Computed values

Ta3Nb4VN8 [Cm]; r²SCAN; electronic density of states near the Fermi level (within about 0.4 eV): 0.094 states/eV per atom
C7Mo6W [P-6m2]; WC; electronic density of states near the Fermi level (within about 0.4 eV): 0.213 states/eV per atom